DFT (PBEsol) predicts that SiGe3 (space group P-6m2) (-1% uniaxial strain along [1-100]) has a strain energy Es of 0.873 meV per atom and a stress along the uniaxial loading direction (positive for tension) of -1.206 GPa.

RPBE predicts that hexagonal ZrC (zirconium(IV) carbide) (space group P6₃mc, #186) (started as P63mc (form 2)) (remark: doubtful: it includes the strain energy of another functional's geometry) has a ΔHf of -0.38 eV/atom. In experiments on ZrC (Fm-3m), the formation enthalpy is -47 kcal/mol, or -1.02 eV/atom (single crystal, 298.15 K).

GW (G0W0@LDA) gives cubic CaTiO₃ (calcium titanium trioxide) (space group Pm3̄m, #221) (on the lattice of CaSnO3) a calculated Eg of 3.02 eV. Measurements on unstrained CaTiO3 (orthorhombic, Pnma) find a band gap of 3.6 eV.

DFT (PBE) gives tetragonal BaCaHf₂O₆ (space group P4/mmm, #123) a cell volume per atom of 14.3 Å^3/atom.

HSE06@PBE gives ZB indium monophosphide (+3.6% shear strain between [110] and [001]) a calculated smallest valence-to-conduction band gap at the same k-point of 0.938 eV. Experimentally, unstrained InP (zincblende, F-43m) has a band gap of 1.29 eV (300 K).

revTPSS gives orthorhombic O₆PbSrTi₂ (space group Pmm2, #25) a calculated smallest valence-to-conduction band gap at the same k-point of 2.250 eV.

PET-OMat-S (machine-learned potential) predicts that Co (space group Fm-3m) has a bulk modulus of 169 GPa. In experiments on it, the bulk modulus is 187 GPa (fcc).

DFT (PBE) gives cubic InLi₃ (space group Fm3̄m, #225) a calculated Eg of 0.00 eV.

DFT (PBEsol) gives tetragonal Ba₂InTaO₆ (barium indium tantalate) (space group P4/mmm, #123) (-1% biaxial strain in the (110) plane) a calculated Eg of 0.54 eV.

rev-vdW-DF2 predicts that monoclinic C₂Ge₂Si₃Sn (space group Pm, #6) (at 20 GPa) has a calculated Eg of 0.00 eV.

MACE-MPA-0 (machine-learned potential) gives orthorhombic Pb₂ZrTiO₆ (lead zirconate titanate 50/50) (space group Pmm2, #25) (+1% biaxial strain in the (001) plane, other dimensions held) (remark: doubtful: it relaxed to a cell whose proportions differ from the given one's by over 8%) a lowest zone-centre optic mode frequency (negative when imaginary) of 36.47 cm^-1.

DFT (PBEsol) predicts that NaCl-type zirconium monoarsenide has a density of states N(E) averaged over approximately EF ± 0.2 eV of 0.495 states/eV per atom, a mean magnitude of the group velocity on the Fermi surface of 7.372 10⁵ m/s, a G_Hill of 67.11 GPa, a modulus of elasticity (Hill average) of 171.7 GPa, an energy difference ΔE with respect to the P63/mmc phase of 68.90 meV per atom and an isotropic Poisson ratio (VRH) of 0.279.

RPBE gives orthorhombic Ge₄TiV (space group F222, #22) a density of states N(E) averaged over approximately EF ± 0.2 eV of 0.420 states/eV per atom.

DFT (PBE) gives monoclinic Mg₅O₆Zn (space group C2/m, #12) a cell volume per atom of 9.7 Å^3/atom.

HSE03 predicts that a two-dimensional structure of MoS₆W₂ (+1.2% uniaxial strain along a shortest lattice vector) has a calculated Eg of 2.21 eV.

DFT (PBE) gives GdGa2AlO6 (space group Cm) (remark: doubtful) a directional harmonic mean hole mass ⟨1/mh*⟩⁻¹ of 2.148 m₀.

DFT (r2SCAN) gives tetragonal Co₂FeNi₂Pt₃ (space group P4mm, #99) a calculated Eg of 0.00 eV.

Stillinger-Weber (force field) gives monoclinic Cd₄SSeTe₂ (space group Pm, #6) (+1% uniaxial strain along [010]) a strain energy Es of 0.597 meV per atom and a stress along the uniaxial loading direction (positive for tension) of 0.655 GPa.

DFT (PBE) predicts that TaVN2 (space group P-6) (+1.5% uniaxial strain along [1-100]) has a mean lateral strain ε_lat of -0.389 %.

DFT (LDA) gives 6H-cadmium diiodide (space group P3m1, #156) a bulk modulus of 22 GPa. Experimentally, CdI2 (CdI2 type, P-3m1) has a bulk modulus of 18.04 GPa (298 K, isothermal, Hill average from single-crystal constants, Brillouin scattering).

LAK gives C15 Al₂Sc a density of states N(E) averaged over approximately EF ± 0.2 eV of 0.536 states/eV per atom.

PBEsol+U gives tetragonal Hf₂O₈SiSn (space group I4̄m2, #119) a directional harmonic mean hole mass ⟨1/mh*⟩⁻¹ of 3.106 m₀.

revPBE predicts that ScZrTaV (space group Pmm2) (+2.25% biaxial strain in the (001) plane, other dimensions held) has a density of states N(E) averaged over approximately EF ± 0.2 eV of 1.121 states/eV per atom and a mean magnitude of the group velocity on the Fermi surface of 2.985 10⁵ m/s.

GFN1-xTB (tight binding) gives trigonal S₄Se₄TaW₃ (space group P3m1, #156) a cell volume per atom of 17.7 Å^3/atom.